First-principles data

free-standing (011) slab of polar orthorhombic (Pca21) Hf0.5Zr0.5O2 with 4 cation layers, polar axis c, Hf and Zr in alternate planes, with 3 H2O taken up on each face and 1 × (H⁺ taken off on the positive face and H⁺ added on the negative face) per 37 Å² cell; r2SCAN+rVV10 (remark: not checked against measurements; sensitive to the arrangement of H; the k-mesh can miss a band edge); χ (bulk CBM, P⁺ surface): 2.30 eV; electron affinity from the bulk CBM at the negative polar surface: 1.46 eV
a free-standing (100) film of 8 cation layers cut from tetragonal (P42/nmc) HfO2, indexed on a 3.6 × 3.6 × 5.2 Å cell, with 2 × (O replaced by 2 F) on each face per 37 Å² cell; one-shot HSE06 on r2SCAN+rVV10 orbitals and geometries (remark: not checked against measurements; it may have no barrier to the lower form; only metastable; the k-mesh can miss a band edge); average bulk-based EA of the two surfaces: 4.34 eV
vacuum-separated ZrO2 (001) slab containing 6 cation planes and constructed from the tetragonal structure (space group P42/nmc), indexed on a 3.6 × 3.6 × 5.2 Å cell, with 2 HF taken up on each face per 26 Å² cell; HSE06 on r2SCAN+rVV10 geometries (remark: not checked against measurements; it may have no barrier to the lower form; sensitive to the arrangement of H; only metastable; the k-mesh can miss a band edge); average bulk-based EA of the two surfaces: 3.13 eV